Computed values

crystal & space group & functional & remark & ΔE$_f$ [eV per atom] & experimental value \\
\hline
Ge1 Ir1 Si1 Ti1 & Cmmm & PBEsol & - & -0.44 & - \\
Ag2 Mg1 Se4 Ti1 & I$\bar{4}$ & LDA & doubtful: it includes the strain energy of another functional's geometry & -0.64 & - \\
Cd1 Cu2 S1 Si1 Te3 & Cm & SevenNet-0 (machine-learned potential) & - & -0.27 & - \\
Nb1 O2 & Pa$\bar{3}$ & r2SCAN & - & -2.55 & Nb1 O2 (I): formation enthalpy -794.96 kJ/mol (single crystal, 298.15 K, oxygen bomb calorimetry) \\